Computed values

zincblende GaAs, Ga on the As site complexed with Ga on the As site / HSE06 / (2+/+) thermodynamic transition level above the valence band edge: 0.06 eV / (2+/+) thermodynamic transition level below the conduction band edge: 1.29 eV / (+/0) thermodynamic transition level above the valence band edge: 0.21 eV / (+/0) thermodynamic transition level below the conduction band edge: 1.14 eV / (0/-) thermodynamic transition level above the valence band edge: 0.35 eV / (0/-) thermodynamic transition level below the conduction band edge: 1.00 eV
Sr2MgMoO6 (I4/m), Li on Sr's site, in the growth that favours it most / r2SCAN with HSE06 band edges / formation energy with the Fermi level at midgap: 1.69 eV
La3Ni2P2N3 (I4/mmm), (101) surface, ending in half a plane of La over Ni / r²SCAN / work function Φ: 2.81 eV
Al₂BiSe₄ (P4/nnc), vacant Se site / r2SCAN+rVV10 with HSE06 band edges / ZPL (e⁻ capture at q = -1): 1.57 eV / lattice relaxation energy for electron capture by the -1 charge state: 1.32 eV
InSiSe₃ (P3̄1m), As-for-Se substitution / r2SCAN+rVV10 with HSE06 band edges / N_unpaired (q = +3): 0.00 / N_unpaired (q = +1): 0.00 / N_unpaired (q = 0): 1 / N_unpaired (q = -1): 0.00
SrBiSe2F (P4/nmm), (001) surface, ending in Se over Bi, from the bulk band edges / HSE06 / ionisation energy: 5.72 eV
C20H44Li2N4 (P-1), (10-1) surface, ending in H (out of C2H3) over H, H, CH, H, H, C2H2 (out of C2H3) and H, from the bulk band edges / HSE06 / ionisation energy: 4.18 eV
AuHf₂ (I4/mmm), (101)-oriented surface, top layer a half-occupied layer of Au, then Hf / r²SCAN / work function Φ: 3.87 eV